Calculated properties

cubic PtPdCo<sub>6</sub> in Fm-3m | r²SCAN | largest atomic magnetic moment 2.12 μB | saturation magnetization 1.52 T | modulus of the electron spin polarization P(E<sub>F</sub>) 63 % | lowest energy among non-FM spin configurations, referenced to FM 168 meV per magnetic atom
Ba2CuCoN2 in Pbcm | r²SCAN | largest atomic magnetic moment 1.45 μB | saturation magnetization 0.00 T | lowest energy among non-FM spin configurations, referenced to FM -214 meV per magnetic atom
Bi₂IrO₇ in Cmmm, #65 | r2SCAN+rVV10 (remark: the magnetic order is undecided) | largest atomic magnetic moment 0.47 μB | saturation magnetization 0.11 T | modulus of the electron spin polarization P(E<sub>F</sub>) 4 % | lowest energy among non-FM spin configurations, referenced to FM 2 meV per magnetic atom
Mg2NiO3 in P-3m1 | r2SCAN+U (remark: the magnetic order is undecided) | largest atomic magnetic moment 1.69 μB | saturation magnetization 0.42 T | lowest energy among non-FM spin configurations, referenced to FM 0.0 meV per magnetic atom
trigonal Mo<sub>4</sub>Al<sub>2</sub>O<sub>9</sub> in P-3 | r2SCAN+U | largest atomic magnetic moment 1.70 μB | saturation magnetization 0.00 T | lowest energy among non-FM spin configurations, referenced to FM -370 meV per magnetic atom
hexagonal Pd<sub>4</sub>CoBa in P-6m2 | PBEsol | largest atomic magnetic moment 1.92 μB | saturation magnetization 0.00 T | modulus of the electron spin polarization P(E<sub>F</sub>) 0.00 % | lowest energy among non-FM spin configurations, referenced to FM -16 meV per magnetic atom
triclinic Cu<sub>2</sub>WV in P-1 | r²SCAN (remark: the magnetic order is undecided) | largest atomic magnetic moment 0.58 μB | saturation magnetization 0.02 T | modulus of the electron spin polarization P(E<sub>F</sub>) 5 %
tetragonal Cr<sub>2</sub>As in P4/nmm | r2SCAN+rVV10 | largest atomic magnetic moment 3.28 μB | saturation magnetization 0.00 T | modulus of the electron spin polarization P(E<sub>F</sub>) 0.00 % | lowest energy among non-FM spin configurations, referenced to FM -322.9 meV per magnetic atom [expt.: ordered moment = 0.4 μB (Cu2Sb type, for Cr, site M(I))]
Fe2Ga2Te5 in C2 | r2SCAN+rVV10 | largest atomic magnetic moment 3.19 μB | saturation magnetization 0.00 T | lowest energy among non-FM spin configurations, referenced to FM -124 meV per magnetic atom
rhombohedral Pd<sub>3</sub>Ni<sub>2</sub> in R-3m | PBEsol | largest atomic magnetic moment 0.87 μB | saturation magnetization 0.44 T | modulus of the electron spin polarization P(E<sub>F</sub>) 78 % | lowest energy among non-FM spin configurations, referenced to FM 16 meV per magnetic atom
orthorhombic NiLu<sub>2</sub>O<sub>5</sub> in Pnma | r2SCAN+U | largest atomic magnetic moment 0.53 μB | saturation magnetization 0.00 T | modulus of the electron spin polarization P(E<sub>F</sub>) 97 % | lowest energy among non-FM spin configurations, referenced to FM 6 meV per magnetic atom
Sr2Ti2AsF5 in P21 | r2SCAN+U (remark: the magnetic order is undecided) | largest atomic magnetic moment 1.21 μB | saturation magnetization 0.04 T | modulus of the electron spin polarization P(E<sub>F</sub>) 7 %
monoclinic VCuKOF<sub>5</sub> in Cc | r2SCAN+U (remark: the magnetic order is undecided) | largest atomic magnetic moment 0.76 μB | saturation magnetization 0.00 T | lowest energy among non-FM spin configurations, referenced to FM -8 meV per magnetic atom
ZrNb2O5 in R-3 | r²SCAN (remark: the magnetic order is undecided) | largest atomic magnetic moment 0.14 μB | saturation magnetization 0.02 T
orthorhombic Al<sub>2</sub>FeTa in Pnma | r²SCAN | largest atomic magnetic moment 2.02 μB | saturation magnetization 0.00 T | modulus of the electron spin polarization P(E<sub>F</sub>) 0.00 % | lowest energy among non-FM spin configurations, referenced to FM -29 meV per magnetic atom
trigonal Fe<sub>2</sub>Bi<sub>2</sub>O<sub>5</sub> in P3 | r2SCAN+U+rVV10 | largest atomic magnetic moment 3.95 μB | saturation magnetization 0.00 T | lowest energy among non-FM spin configurations, referenced to FM -116 meV per magnetic atom
tetragonal Co<sub>5</sub>Y<sub>2</sub>LuCa<sub>2</sub>C<sub>5</sub> in P-4m2 | r²SCAN | largest atomic magnetic moment 1.52 μB | saturation magnetization 0.00 T | modulus of the electron spin polarization P(E<sub>F</sub>) 0.00 % | lowest energy among non-FM spin configurations, referenced to FM -62 meV per magnetic atom
ZnCoO2 in P3m1 | r2SCAN+U | largest atomic magnetic moment 2.46 μB | saturation magnetization 0.00 T | lowest energy among non-FM spin configurations, referenced to FM -51 meV per magnetic atom
monoclinic TiNi<sub>2</sub>S<sub>4</sub> in C2/m | r²SCAN | largest atomic magnetic moment 1.19 μB | saturation magnetization 0.00 T | modulus of the electron spin polarization P(E<sub>F</sub>) 0.00 % | lowest energy among non-FM spin configurations, referenced to FM -91 meV per magnetic atom
trigonal AlMn<sub>3</sub>NbZr in P-3m1 | r²SCAN | largest atomic magnetic moment 3.09 μB | saturation magnetization 0.00 T | modulus of the electron spin polarization P(E<sub>F</sub>) 0.00 % | lowest energy among non-FM spin configurations, referenced to FM -128 meV per magnetic atom
triclinic Mg<sub>2</sub>FeV<sub>4</sub>O<sub>20</sub>P<sub>4</sub>H<sub>2</sub> in P-1 | r2SCAN+U (remark: the magnetic order is undecided) | largest atomic magnetic moment 3.50 μB | saturation magnetization 0.39 T | lowest energy among non-FM spin configurations, referenced to FM 0.0 meV per magnetic atom
monoclinic SnFe<sub>2</sub>CdAg<sub>4</sub>O<sub>8</sub> in C2/m | HSE06 | largest atomic magnetic moment 4.08 μB | saturation magnetization 0.00 T | lowest energy among non-FM spin configurations, referenced to FM -9 meV per magnetic atom
triclinic Al<sub>2</sub>FeZnTe<sub>6</sub> in P-1 | r2SCAN+rVV10 (remark: the magnetic order is undecided) | largest atomic magnetic moment 2.84 μB | saturation magnetization 0.01 T | modulus of the electron spin polarization P(E<sub>F</sub>) 0.00 % | lowest energy among non-FM spin configurations, referenced to FM -4 meV per magnetic atom
orthorhombic FeMnGe<sub>2</sub> in Pmn2<sub>1</sub> | r²SCAN | largest atomic magnetic moment 3.06 μB | saturation magnetization 0.97 T | modulus of the electron spin polarization P(E<sub>F</sub>) 39 % | lowest energy among non-FM spin configurations, referenced to FM 11.4 meV per magnetic atom